Simulation summary

crystal & symmetry & case & functional & result \\
\hline
Sn3S4Se2 & P3m1 & - & PBE+D3(BJ) & lattice parameter a 3.721 Å; c-axis length 17.58 Å; volumetric mass density 5.061 g/cm^3; mean distance to the closest neighbouring atom 2.619 Å; minimum first-shell coordination distance d_min of S 2.593 Å; distance from S to its farthest first-shell neighbor 2.603 Å \\
NiCo2Pd & P2_1/m & +2% equibiaxial strain in (100) & DFT (PBEsol) & lattice parameter a 5.022 Å; unit cell dimension b 2.620 Å; c-axis length 7.204 Å; volumetric mass density 9.912 g/cm^3; mean distance to the closest neighbouring atom 2.446 Å; minimum first-shell coordination distance d_min of Ni 2.486 Å \\